Simulation summary

compound & functional & remark & result \\
\hline
Pt_Pd in free-standing monolayer penta-PdSe$_2$ & r2SCAN+rVV10 & - & favored charge state with the Fermi energy at the gap centre 0.00 e \\
N on Se's site in free-standing monolayer 2H-WSe2 & rev-vdW-DF2 & - & favored charge state with the Fermi energy at the gap centre -1 e \\
substitutional Sb on the Ga site in freestanding GaS monolayer & HSE06 & - & favored charge state with the Fermi energy at the gap centre 0.00 e; stable charge state, max. 2 e; lowest stable charge state -1 e \\
substitutional O on the Te site in freestanding GaTe monolayer & dielectric-dependent range-separated hybrid r2SCAN & - & favored charge state with the Fermi energy at the gap centre 0.00 e; stable charge state, max. 0.00 e; lowest stable charge state -1 e \\
vacancy of Se in unsupported monolayer GeSe in the puckered phase & HSE06 & - & favored charge state with the Fermi energy at the gap centre 0.00 e; stable charge state, max. 1 e; lowest stable charge state -2 e \\
vacancy of S beside a vacancy of S in the same plane in free-standing monolayer WSSe (Janus 2H) & HSE06 & - & favored charge state with the Fermi energy at the gap centre 0.00 e; stable charge state, max. 0.00 e; lowest stable charge state -1 e \\
vacancy of Sb in free-standing monolayer antimonene (buckled honeycomb) & rev-vdW-DF2 & - & favored charge state with the Fermi energy at the gap centre 0.00 e \\
Co on Mo's site in free-standing monolayer 2H-MoS2 & r2SCAN+rVV10 & - & favored charge state with the Fermi energy at the gap centre 0.00 e \\
single Cl atom adsorbed on free-standing puckered SnSe monolayer & HSE06 & - & favored charge state with the Fermi energy at the gap centre -1 e; stable charge state, max. 1 e; lowest stable charge state -1 e \\
Cl adsorbed on free-standing single-layer 2H-WS$_2$ & HSE06 & - & favored charge state with the Fermi energy at the gap centre 0.00 e; stable charge state, max. 1 e; lowest stable charge state -1 e \\
Bi on Se's site in free-standing monolayer InSe & dielectric-dependent range-separated hybrid r2SCAN & - & favored charge state with the Fermi energy at the gap centre -1 e; stable charge state, max. 1 e; lowest stable charge state -1 e \\
Li interstitial impurity inside a free-standing trigonal-prismatic (2H) MoSe$_2$ monolayer & HSE06 & - & favored charge state with the Fermi energy at the gap centre 0.00 e; stable charge state, max. 0.00 e; lowest stable charge state -1 e \\
Pt-substitutional Os in freestanding ML 1T-PtSe$_2$ & HSE06 & a charge is only barely stable & favored charge state with the Fermi energy at the gap centre 0.00 e; stable charge state, max. 1 e; lowest stable charge state -1 e \\
intralayer C interstitial in free-standing monolayer 1T-SnS$_2$ & r2SCAN+rVV10 & - & favored charge state with the Fermi energy at the gap centre 1 e \\
substitutional As on the Te site in freestanding 2H-MoTe$_2$ monolayer & HSE06 & - & favored charge state with the Fermi energy at the gap centre -1 e; stable charge state, max. 0.00 e; lowest stable charge state -1 e \\
substitutional Zr at the N site in a freestanding β-ZrNCl monolayer & rev-vdW-DF2 & a further charge may be stable & favored charge state with the Fermi energy at the gap centre 1 e \\